Task: estimate the r²SCAN result for Cr at the Al position in Ta2AlC MAX phase (1-in-8 replacement) (remark: doubtful).
Answer: DOS near E_F (about ±0.4 eV) 0.340 states/eV per atom, net μ_spin per cell 3.42 μ_B and maximum atom-resolved spin moment 3.514 μ_B

Task: estimate the vdW-DF-cx result for cubic yttrium indium nitride (Y6In2N) [Fm-3m, no. 225] (remark: doubtful).
Answer: DOS near E_F (about ±0.4 eV) 0.749 states/eV per atom